Calculated properties

RPBE on r2SCAN geometries gives an added Ga atom in a-Ni55W45 (inserted into the largest voids, then relaxed, average over sites) (remark: not checked against measurements; a learned potential made the glass; other atoms move most in some hops) a solution energy at the easiest hop's saddle (against bulk Ga) of 1.80 eV. PBEsol on r2SCAN geometries predicts that an added Ge atom in a-Ni55W45 (inserted into the largest voids, then relaxed, average over sites) (remark: not checked against measurements; a learned potential made the glass; other atoms move most in some hops; some hops end in hardly any well) has a solution energy at the easiest hop's saddle (against bulk Ge) of 1.45 eV. PBEsol on r2SCAN geometries gives an extra Ta atom in amorphous Ir45Ta55 (relaxed from the largest voids, mean over sites) (remark: not checked against measurements; a learned potential made the glass; other atoms move most in some hops) a solution energy at the easiest hop's saddle (against bulk Ta) of 1.90 eV. PBEsol on r2SCAN geometries gives an added Nb atom in a-W50Si20N30 (inserted into the largest voids, then relaxed, average over sites) (remark: the same calculation in r2SCAN missed its lab check; a learned potential made the glass; an estimate, as the glass settled further at some sites; single hops understate the barrier to diffusion) a solution energy at the easiest hop's saddle (against bulk Nb) of 1.27 eV.